Simulation summary

Calculations on a Zn atom (bonded to 4 O; 3.27 Å from the defect) at interstitial H (charge -1; as H on metal; nearest metals Zn at 1.6 Å, In at 2.0 Å, Zn at 3.2 Å, Zn at 3.3 Å and In at 3.7 Å) in amorphous InGaZnO4 with a low mass density of 5.53 g cm⁻³ with r²SCAN (remark: not checked against measurements; a learned potential made the glass; usually not the lowest form at this charge; without the cell's charged background, about 0.2 eV higher per unit of positive charge; with the core hole its sign may differ) yield an initial-state Zn 1s binding-energy shift (relative to its element's mean in the defect-free film) of -0.42 eV and an initial-state Zn 1s binding-energy shift (relative to the same atom without the defect) of -0.10 eV.